{"formula": "Zn substituting for Hf near the a-HfO2/a-InGaZn4O7 interface", "case": "distance to interface 2 = 1.0 Å, in a-HfO2, O coordination number 7", "xc": "HSE", "remark": "one site in one model; a metastable level; not converged with the cell's size; this method missed its lab check", "thermodynamic charge-state transition energy (-1/-2) measured from the valence band top of amorphous InGaZn4O7 [eV]": 1.42, "CTL (-1/-2) depth below the a-InGaZn4O7 CBM [eV]": 1.05, "thermodynamic charge-state transition energy (-1/-2) measured from the valence band top of amorphous HfO2 [eV]": 1.41, "CTL (-1/-2) depth below the a-HfO2 CBM [eV]": 4.14}
{"formula": "interstitial F near the interface of amorphous Al2O3 on amorphous InGaZn4O7", "case": "0.1 Å into the amorphous Al2O3 from interface 1, bonded to 1 Al + 1 Zn at charge +1, bonded to 2 Al at charge -1", "xc": "TASK", "remark": "one site in one model; one charge is only metastable; the glass itself may hold the carrier; includes a wider rearrangement of the stack; involves a charge at which the stack's own anions bond to each other; the defect moves or rebonds away from this site; not converged with the cell's size; the same calculation in HSE06 missed its lab check", "thermodynamic charge-state transition energy (+1/0) measured from the valence band top of amorphous InGaZn4O7 [eV]": -0.27, "thermodynamic charge-state transition energy (+1/-1) measured from the valence band top of amorphous InGaZn4O7 [eV]": -0.32}